Simulation summary

Q: What does transition-state theory on r2SCAN+rVV10 give for the reaction O-H* + Hf(MeCp)2Me2 → O-Hf(MeCp)2Me* + CH4 (Hf(MeCp)2Me2 = dimethylbis(methylcyclopentadienyl)hafnium) at a full inhibitor layer of (dimethylamino)trimethylsilane (bound by SiMe3(NMe2) + H* → SiC3H9* + C2H7N; 2.8 per nm²), less one molecule per cell, on amorphous SiO2 with 4.1 OH per nm² (1.45 nm² cell, gas at 10 Pa) (remark: not checked against measurements; one patch of a glass that a learned potential made; the slab has a lower form; with estimated vibrations)?
A: The Arrhenius activation energy of the surface reaction starting from the adsorbed state at 250 °C is 1.09 eV, the log₁₀ of the Arrhenius prefactor for the surface reaction starting from the adsorbed state, in s⁻¹, at 250 °C is 12.2, the log10[k(250 °C)/s⁻¹] for the adsorbed precursor state reacting is 1.7, the log10 of the back-reaction rate constant in s⁻¹ at 250 °C is -5.6 and the decadic logarithm of the reaction probability per incident molecule at 250 °C is -9.7.

Task: estimate the transition-state theory on HSE06-D3(BJ)//r2SCAN+rVV10 result for the reaction N-H* + MoCl5 → N-MoCl4* + HCl at a full inhibitor layer of CF3COOH (bound by CF3COOH + NH2* → C2O2F3* + NH3; 3.4 per nm²) on amorphous Si3N4 with 4.3×10¹⁴ cm⁻² NH2 and 4.3×10¹⁴ cm⁻² NH (A = 1.16 nm², P = 10 Pa) (remark: not checked against measurements; its edge-sharing tetrahedra may be unusually reactive; one patch of a glass that a learned potential made; the slab has a lower form; with estimated vibrations).
Answer: Arrhenius activation energy of the surface reaction starting from the adsorbed state at 400 °C 2.13 eV, log10[k(400 °C)/s⁻¹] for the adsorbed precursor state reacting -5.2, log10 of the back-reaction rate constant in s⁻¹ at 400 °C -2.4 and decadic logarithm of the reaction probability per incident molecule at 400 °C -18.1

Q: What does transition-state theory on r2SCAN+rVV10 give for the reaction [C4H9S]* + HfCpCl3 → Cl* + [C4H9S]Hf(C5H5)Cl2 (HfCpCl3 = trichloro(cyclopentadienyl)hafnium) at a full inhibitor layer of butanethiol (bound by BuSH → C4H9S* + ½ H2; 5.7 per nm²) on clean (0001) facet of Ru (A = 1.57 nm², P = 10 Pa) (remark: not checked against measurements; from a constrained structure, not a true saddle; with estimated vibrations)?
A: The Arrhenius activation energy of the surface reaction starting from the adsorbed state at 250 °C is 4.24 eV, the log₁₀ of the Arrhenius prefactor for the surface reaction starting from the adsorbed state, in s⁻¹, at 250 °C is 12.0, the log10[k(250 °C)/s⁻¹] for the adsorbed precursor state reacting is -28.8 and the decadic logarithm of the reaction probability per incident molecule at 250 °C is -43.3.

Q: What does transition-state theory on rev-vdW-DF2//r2SCAN+rVV10 give for the reaction AlEt3 → AlEt2* + Et* (AlEt3 = triethylaluminium) at a full inhibitor layer of (dimethylamino)trimethylsilane (bound by SiMe3(NMe2) → SiC5H14N* + ½ H2; 2.0 per nm²) on clean (110) facet of W (A = 1.48 nm², P = 10 Pa) (remark: not checked against measurements; from a constrained structure, not a true saddle; the top may be a constrained point on the way into the layer; with estimated vibrations)?
A: The Arrhenius activation energy of the surface reaction starting from the adsorbed state at 250 °C is 0.75 eV, the log10[k(250 °C)/s⁻¹] for the adsorbed precursor state reacting is 4.8, the log10 of the back-reaction rate constant in s⁻¹ at 250 °C is 1.3 and the base-10 logarithm of the per-site forward rate in s⁻¹ at 250 °C, assuming no reverse reaction is -3.9.